[r2SCAN] orthorhombic Li₅ScPd₆ (space group No. 65): absorption cross section per unit volume of a small sphere in water from 400 to 700 nm = 21 μm²/μm³, absorption cross section per unit volume of a small sphere in water from 700 to 1350 nm = 5.8 μm²/μm³
[r2SCAN] Ca2MgPd3Ga4 (space group P-4m2): absorption cross section per unit volume of a small sphere in water from 400 to 700 nm = 37 μm²/μm³, absorption cross section per unit volume of a small sphere in water from 700 to 1350 nm = 2.9 μm²/μm³
[r2SCAN] orthorhombic ErPdGa₂ (space group No. 63): absorption cross section per unit volume of a small sphere in water from 400 to 700 nm = 17 μm²/μm³, absorption cross section per unit volume of a small sphere in water from 700 to 1350 nm = 5.7 μm²/μm³
[r2SCAN] orthorhombic Y₂Al₃ (space group No. 64): absorption cross section per unit volume of a small sphere in water from 400 to 700 nm = 16 μm²/μm³, absorption cross section per unit volume of a small sphere in water from 700 to 1350 nm = 5.8 μm²/μm³
[r2SCAN] tetragonal Gd₂InGe₂ (space group No. 127): absorption cross section per unit volume of a small sphere in water from 400 to 700 nm = 12 μm²/μm³, absorption cross section per unit volume of a small sphere in water from 700 to 1350 nm = 4.7 μm²/μm³
[r2SCAN] tetragonal PtAl₄Ge (space group No. 123): absorption cross section per unit volume of a small sphere in water from 400 to 700 nm = 6.9 μm²/μm³, absorption cross section per unit volume of a small sphere in water from 700 to 1350 nm = 7.6 μm²/μm³
[r2SCAN] monoclinic Zr₂RuIn (space group No. 10): absorption cross section per unit volume of a small sphere in water from 400 to 700 nm = 11 μm²/μm³, absorption cross section per unit volume of a small sphere in water from 700 to 1350 nm = 3.5 μm²/μm³
[r2SCAN] orthorhombic Hf₂Zn₃Ga (space group No. 25): absorption cross section per unit volume of a small sphere in water from 400 to 700 nm = 14 μm²/μm³, absorption cross section per unit volume of a small sphere in water from 700 to 1350 nm = 5.6 μm²/μm³
[r2SCAN] Ta4WRu3 (space group I4/mmm): absorption cross section per unit volume of a small sphere in water from 400 to 700 nm = 7.2 μm²/μm³, absorption cross section per unit volume of a small sphere in water from 700 to 1350 nm = 4.6 μm²/μm³
[r2SCAN] monoclinic La₂Mg₃Pt₂Al (space group No. 8): absorption cross section per unit volume of a small sphere in water from 400 to 700 nm = 18 μm²/μm³, absorption cross section per unit volume of a small sphere in water from 700 to 1350 nm = 5.7 μm²/μm³
[r2SCAN] cubic Ca₃Pb (space group No. 221): absorption cross section per unit volume of a small sphere in water from 400 to 700 nm = 17 μm²/μm³, absorption cross section per unit volume of a small sphere in water from 700 to 1350 nm = 3.1 μm²/μm³
[r2SCAN] tetragonal NiSc₂N₂ (space group No. 139): absorption cross section per unit volume of a small sphere in water from 400 to 700 nm = 18 μm²/μm³, absorption cross section per unit volume of a small sphere in water from 700 to 1350 nm = 13 μm²/μm³
[r2SCAN] tetragonal LaIrSn₃ (space group No. 107): absorption cross section per unit volume of a small sphere in water from 400 to 700 nm = 13 μm²/μm³, absorption cross section per unit volume of a small sphere in water from 700 to 1350 nm = 4.0 μm²/μm³
[r2SCAN+rVV10] CuPtSe4 (space group C2/m): absorption cross section per unit volume of a small sphere in water from 400 to 700 nm = 16 μm²/μm³, absorption cross section per unit volume of a small sphere in water from 700 to 1350 nm = 3.9 μm²/μm³
[r2SCAN+rVV10] trigonal PdPt₃In₂Te₆ (space group No. 164): absorption cross section per unit volume of a small sphere in water from 400 to 700 nm = 14 μm²/μm³, absorption cross section per unit volume of a small sphere in water from 700 to 1350 nm = 4.8 μm²/μm³
[r2SCAN] La3IrZn (space group Fmmm): absorption cross section per unit volume of a small sphere in water from 400 to 700 nm = 17 μm²/μm³, absorption cross section per unit volume of a small sphere in water from 700 to 1350 nm = 4.1 μm²/μm³